DFT results

Within PBE, HfO8SrTa2 (space group Cm) (-0.75% (001) biaxial strain) is found to have a hole mass (harmonic mean over directions) of 2.391 m_e.

LiAlS2 (space group P3m1) was studied in WC (remark: doubtful), where its hole mass (harmonic mean over directions) equals 0.907 m_e.

ordered Zn2Sn0.5Si0.5O4 (space group I-4) (with the lattice vectors of Zn4GeSiO8) was studied in PBE (remark: doubtful), where its hole mass (harmonic mean over directions) equals 4.003 m_e.

Within PBE, Ba2ZrTiO6 (space group P4/mmm) (-2.25% biaxial strain in the (001) plane, other dimensions held) (remark: doubtful) is found to have a hole mass (harmonic mean over directions) of 1.226 m_e.

BaHgF4 (space group R-3m) was studied in PBEsol (remark: doubtful), where its hole mass (harmonic mean over directions) equals 2.442 m_e.

ferroelectric LiNbO3 (space group R3c) (+1.5% biaxial strain in the (0001) plane) was studied in PBE, where its hole mass (harmonic mean over directions) equals 2.205 m_e, its energy relative to the unstrained cell equals 2.820 meV/atom and its mean in-plane stress, positive in tension equals 2.930 GPa.

InGa3Se2S2 (space group P3m1) was studied in PBE+D4, where its hole mass (harmonic mean over directions) equals 0.272 m_e.

Within r2SCAN, C11Si (space group Cm) is found to have a hole mass (harmonic mean over directions) of 0.469 m_e.

Within LDA, wurtzite AlN (space group P63mc) (-1.6% uniaxial strain along [0001]) is found to have a hole mass (harmonic mean over directions) of 0.695 m_e, an energy relative to the unstrained cell of 2.718 meV/atom and a uniaxial stress, positive in tension of -4.926 GPa.

Within r2SCAN, ZrSi7C8 (space group P3m1) is found to have a hole mass (harmonic mean over directions) of 0.332 m_e.

PbNb2O6 (lead metaniobate) (space group R3) (+1% (0001) biaxial strain) was studied in GLLB-SC (remark: doubtful), where its hole mass (harmonic mean over directions) equals 2.613 m_e.

Within r2SCAN, ordered GaSe0.5S0.5 (space group P63mc) (+1.5% (0001) biaxial strain) is found to have a hole mass (harmonic mean over directions) of 0.337 m_e.